When KBa (space group No. 221) is calculated with LDA (VWN) (remark: doubtful: it includes the strain energy of another functional's geometry), the mixing enthalpy (reference states: K and Ba, both in space group Im-3m) is 169.3 meV/atom.